the aqueous cleavage of the Si-O bond of Si(OH)3-OAs(OH)2 (a cluster model of arsenic-doped oxide) by HF with HCl, 3 further explicit waters, etchant at 1 mol/L, its parts already together, associative path by PBE0-D3(BJ)/SMD//B3LYP-D4 (remark: this method missed its lab check) -> largest free energy barrier at 25 °C measured from the reactants or any preceding minimum 45.3 kJ mol⁻¹, log₁₀(k_TST/s⁻¹) per bond (25 °C, [preassociated etchant] = 1 M) 4.8